Computed values

## BeZnTe2 in R3m, +2.4% biaxial strain in the (0001) plane, other dimensions held
DFT-PBEsol results
strain-induced change in total energy: 10.33 meV per atom
avg. in-plane stress (+ = tension): 2.864 GPa